We ran r²SCAN on monoclinic In2ZnPd8 (space group C2/m, no. 12) and found that its average volume of palladium atoms by Bader partitioning is 16.4 Å³, its average volume of zinc atoms by Bader partitioning is 11.7 Å³ and its average volume of indium atoms by Bader partitioning is 14.8 Å³. We ran r²SCAN+rVV10 on monoclinic CrCuFrTe3 (space group P21/m, no. 11) and found that its number of 3d electrons per copper atom in filled states is 9.8, its occupied Cu 3d band center relative to the Fermi level is -2.56 eV, its number of 3d electrons per chromium atom in filled states is 4.9, its occupied Cr 3d band center relative to the Fermi level is -1.98 eV, its number of 5s electrons per tellurium atom in filled states is 1.8 and its occupied Te 5s band center relative to the Fermi level is -11.04 eV.